Computed values

Crystal  Space group  Functional  Result
Zn2GaO2N  P63mc  the study of doping limits (r2SCAN, against HSE06's band edges)  Fermi-level limit for hole doping, measured upward from the top of the valence band 2.16 eV; n-type Fermi-level pinning position below the conduction band edge -0.72 eV
triclinic Zr3TiO8  P-1, triclinic  the study of doping limits (r2SCAN, against HSE06's band edges)  Fermi-level limit for hole doping, measured upward from the top of the valence band 1.27 eV; n-type Fermi-level pinning position below the conduction band edge 0.05 eV
Zn3BeS4  I-42m  the study of doping limits (r2SCAN, against HSE06's band edges)  Fermi-level limit for hole doping, measured upward from the top of the valence band -0.20 eV; n-type Fermi-level pinning position below the conduction band edge 0.707 eV
monoclinic SrCa(O2)2  C2, monoclinic  the study of doping limits (r2SCAN, against HSE06's band edges)  Fermi-level limit for hole doping, measured upward from the top of the valence band -0.43 eV
rhombohedral Pb4Hf3TeO13  R3m, rhombohedral  the study of doping limits (r2SCAN, against HSE06's band edges)  Fermi-level limit for hole doping, measured upward from the top of the valence band 1.63 eV
monoclinic MgGa2SnN4  Pc, monoclinic  the study of doping limits (r2SCAN+rVV10, against HSE06's band edges)  Fermi-level limit for hole doping, measured upward from the top of the valence band 1.34 eV; n-type Fermi-level pinning position below the conduction band edge 0.32 eV
cubic Na3Ga3Te2O12  Ia-3d, cubic  the study of doping limits (r2SCAN, against HSE06's band edges)  Fermi-level limit for hole doping, measured upward from the top of the valence band 1.16 eV
monoclinic Ca3GeBr2  C2/m, monoclinic  the study of doping limits (r2SCAN, against HSE06's band edges)  Fermi-level limit for hole doping, measured upward from the top of the valence band -0.12 eV